Task: estimate the r²SCAN+rVV10 result for Cu2O(SeO4) (C2/m).
Answer: theoretical lowest direct bandgap 1.10 eV

Q: What does r²SCANh give for majindeite (Mg₂Mo₃O₈)?
A: The theoretical lowest direct bandgap is 2.78 eV, the calculated density is 5.47 g/cc and the formation energy with respect to competing phases is -70 meV atom⁻¹.